| Formula | Case | Functional | Remark | Core-level Ta 4f7/2 binding-energy shift (relative to Ta bonded to 5 Cl in gaseous TaCl5, after adding the adsorbate-free surface's work function) [eV] |
|---|---|---|---|---|
| θ-TaN(0001), with a full layer of NH in the places of the next N | Ta atom (in Cl3Ta; bonded to 3 Cl, and to 3 N of the surface) of the adsorbed product of the step N-TaCl4* + H → N-TaCl3* + HCl (earlier: TaCl5 binds at N-H and loses Cl as HCl), coverage = 1.12/nm2 | PBEsol ΔSCF on r2SCAN+rVV10 geometries | not checked against measurements; an idealized termination; the program warned about the relaxation's electronic state; the slab is probably too thin, so it may be 0.4 eV off; the product may have lower forms; less sure for a transition metal in a compound | -6.31 |